Task: estimate the r²SCAN+rVV10 result for a surface Si atom (bonded to 2 Si and 3 Ti, and to F of the adsorbate; 0.1 Å below the adsorbate-free surface's top heavy atom) beside reacted WF6 (split into F4W (on Si and Ti), F (on Si and Ti) and F (on Ti)) on bare C54-TiSi2(001) (coverage 0.64 per nm²) (remark: the thin slab distorts; the surface is metastable, as it has a lower form; other products may be lower).
Answer: shortest bond length Si-Si 2.42 Å, longest bond length Si-Si 2.51 Å, shortest bond length Si-Ti 2.53 Å, longest bond length Si-Ti 2.77 Å and bond length Si-F (to the adsorbate) 1.72 Å

Task: estimate the r²SCAN+rVV10 result for a surface Si atom (bonded to 3 Si, and to Cl of the adsorbate; 0.4 Å below the adsorbate-free surface's top heavy atom; one of 2 alike) beside intact adsorbed ZrCl4 on clean Si(100)-p(2×2) with buckled dimers (at a coverage of 0.85/nm²) (remark: partly dissociated, with a bond stretched by over 18%; at best metastable, as a reacted form is lower).
Answer: shortest bond length Si-Si 2.33 Å, longest bond length Si-Si 2.39 Å and bond length Si-Cl (to the adsorbate) 2.18 Å